Simulation summary

r²SCAN+U run on BaCuO2(O2) [P-1], (011) surface finished: surface energy = 0.35 J/m2
r²SCAN run on B4Be3LiN [P-6m2] finished: bulk modulus = 148 GPa